Computed values

When a sheet of WS2 (on the lattice of WSe2) is calculated with rev-vdW-DF2 (remark: without LO-TO splitting), the highest-frequency Γ mode without LO–TO splitting is 409 cm^-1.